Simulation summary

Task: estimate the PBEsol result for Fe₂RuZn₃ (#123).
Answer: net magnetic moment μ 0.87 μ_B/atom

Task: estimate the vdW-DF2 result for AlB₃N₃As (#8) (with the lattice vectors of AlB₃N₃P).
Answer: electronic DOS in a window of about ±0.2 eV centered on the Fermi energy 0.106 states/eV per atom